Calculated properties

alpha-GaN, nitrogen–gallium divacancy (V_N–V_Ga), charge -1, spin 1/2, about C1 symmetry, nucleus: N with 4 Ga at 1.95 to 1.96 Å, 2.98 Å from the atom with the most spin | DD-PBE0 on HSE06 geometries | isotropic ¹⁴N hyperfine coupling a: 4.42 MHz | axial ¹⁴N hyperfine coupling b (A∥ = a + 2b): 2.18 MHz | quadrupole coupling eQVzz/h of ¹⁴N: -0.09 MHz | net spin on the atom (in its Voronoi cell): 0.038 electrons
β-Si3N4, interstitial nitrogen, charge +2, spin 1/2, about Cs symmetry, nucleus: N with 3 Si at 1.67 to 1.74 Å, 2.57 Å from the atom with the most spin | HSE06 | isotropic ¹⁴N hyperfine coupling a: 10.7 MHz | axial ¹⁴N hyperfine coupling b (A∥ = a + 2b): 4.25 MHz | quadrupole coupling eQVzz/h of ¹⁴N: -1.65 MHz | field-gradient asymmetry η: 0.15 | net spin on the atom (in its Voronoi cell): 0.073 electrons | net s spin on the atom (in its PAW sphere): 0.005 electrons
2H-AlN, substitutional carbon on the nitrogen site, charge +1, spin 1, about C1 symmetry, nucleus: N with 4 Al at 1.87 to 1.90 Å, 3.05 Å from the atom with the most spin | HSE06 | isotropic ¹⁴N hyperfine coupling a: 2.08 MHz | axial ¹⁴N hyperfine coupling b (A∥ = a + 2b): 1.72 MHz | quadrupole coupling eQVzz/h of ¹⁴N: 0.36 MHz | field-gradient asymmetry η: 0.58 | net spin on the atom (in its Voronoi cell): 0.058 electrons | net s spin on the atom (in its PAW sphere): 0.002 electrons
sinoite (Si2N2O), nitrogen antisite on the oxygen site, charge 0, spin 1/2, about Cs symmetry, nucleus: N with 3 Si at 1.72 Å, 2.65 Å from the atom with the most spin, mean of 2 alike | PBEsol on HSE06 geometries | isotropic ¹⁴N hyperfine coupling a: 7.68 MHz | axial ¹⁴N hyperfine coupling b (A∥ = a + 2b): 4.04 MHz | quadrupole coupling eQVzz/h of ¹⁴N: -1.57 MHz | net spin on the atom (in its Voronoi cell): 0.077 electrons
α-quartz GeO2, substitutional nitrogen on the oxygen site, charge +1, spin 1, about C1 symmetry, nucleus: N with 2 Ge at 1.93 to 1.95 Å, part of the defect and with the most spin | PBEsol on HSE06 geometries (remark: a lower, rearranged state exists) | isotropic ¹⁴N hyperfine coupling a: 23.5 MHz | axial ¹⁴N hyperfine coupling b (A∥ = a + 2b): -20.0 MHz | quadrupole coupling eQVzz/h of ¹⁴N: -2.73 MHz | net spin on the atom (in its Voronoi cell): 1.685 electrons
3C-SiC (space group F-43m, cubic), vacancy–nitrogen defect pair (V_Si–N_C), 3C polytype, charge 0, spin 3/2, about C3v symmetry, nucleus: N with 3 Si at 1.78 Å, part of the defect, 3.45 Å from the atom with the most spin | HSE06 (remark: a state with opposed spins is lower; not HSE06's ground state) | isotropic ¹⁴N hyperfine coupling a: 3.30 MHz | axial ¹⁴N hyperfine coupling b (A∥ = a + 2b): 0.93 MHz | quadrupole coupling eQVzz/h of ¹⁴N: -2.25 MHz | field-gradient asymmetry η: 0.00 | net spin on the atom (in its Voronoi cell): 0.057 electrons | net s spin on the atom (in its PAW sphere): 0.004 electrons
alpha-quartz SiO2 (space group P3221), Al on Si's site next to N on O's site, charge 0, spin 1, about C1 symmetry, nucleus: N with 1 Si at 1.77 Å and 1 Al at 1.93 Å, part of the defect and with the most spin | r²SCAN on HSE06 geometries (remark: in a test radical the isotropic part was over 25% off the all-electron value) | isotropic ¹⁴N hyperfine coupling a: 47.5 MHz | axial ¹⁴N hyperfine coupling b (A∥ = a + 2b): -21.7 MHz
diamond cubic Si, nitrogen–gold defect pair (N_Si–Au_Si), charge 0, spin 1, about C3v symmetry, nucleus: N with 3 Si at 1.85 Å, part of the defect, 2.97 Å from the atom with the most spin | HSE06 (remark: the ground state is unsure) | isotropic ¹⁴N hyperfine coupling a: 0.03 MHz | axial ¹⁴N hyperfine coupling b (A∥ = a + 2b): -0.17 MHz | quadrupole coupling eQVzz/h of ¹⁴N: -3.08 MHz | field-gradient asymmetry η: 0.00 | net spin on the atom (in its Voronoi cell): 0.013 electrons | net p spin on the atom (in its PAW sphere): 0.005 electrons
h-BN (space group P6_3/mmc, hexagonal), substitutional oxygen on the nitrogen site, at the measured lattice, charge 0, spin 1/2, about Cs symmetry, nucleus: N with 3 B at 1.44 to 1.45 Å, 3.7 Å from the atom with the most spin | r²SCAN on HSE06 geometries (remark: in a test radical the isotropic part was over 25% off the all-electron value) | isotropic ¹⁴N hyperfine coupling a: 0.65 MHz | axial ¹⁴N hyperfine coupling b (A∥ = a + 2b): 0.09 MHz
baddeleyite-type HfO2, nitrogen–hydrogen defect pair (N_i–H_i), charge -1, spin 1/2, about C1 symmetry, nucleus: N with 1 H at 1.01 Å and 3 Hf at 2.21 to 2.32 Å, part of the defect and with the most spin | DD-PBE0 on HSE06 geometries (remark: this charge is never the stable one) | isotropic ¹⁴N hyperfine coupling a: 26.0 MHz | axial ¹⁴N hyperfine coupling b (A∥ = a + 2b): 30.1 MHz | net spin on the atom (in its Voronoi cell): 0.549 electrons
sapphire (Al2O3), vacancy–nitrogen defect pair (V_O–N_O), charge +2, spin 1/2, about C1 symmetry, nucleus: N with 4 Al at 1.86 to 2.21 Å, part of the defect and with the most spin | HSE06 | isotropic ¹⁴N hyperfine coupling a: 22.1 MHz | axial ¹⁴N hyperfine coupling b (A∥ = a + 2b): 38.6 MHz | quadrupole coupling eQVzz/h of ¹⁴N: 5.56 MHz | field-gradient asymmetry η: 0.33 | net spin on the atom (in its Voronoi cell): 0.820 electrons | net s spin on the atom (in its PAW sphere): 0.019 electrons